Q: What does r2SCAN+rVV10 give for the reaction [C6H5N]H* + MoO2Cl2 → [C6H5N]MoO2Cl* + HCl at a full inhibitor layer of aniline (bound by aniline → C6H6N* + H*; 1.7 per nm²), less one molecule per cell, on bare amorphous HfO2 (1.19 nm² cell) (remark: not checked against measurements; one patch of a glass that a learned potential made; the reference layer relaxed to a lower form)?
A: The reaction energy (from the separated reactants to the separated products) is -0.85 eV.